* rocksalt-structured SrO/BaO superlattice with (110) interfaces, 1 and 1 cation planes in turn, stress-free, space group P4mm, pseudocubic axes a ≤ b: r²SCAN+rVV10 (remark: not checked against measurements; functionals disagree on how polar it is) avg. Sr polar shift ∥ a 0.000 Å, average polar displacement of Sr along b 0.000 Å, mean polar off-centring of strontium along the c axis 0.030 Å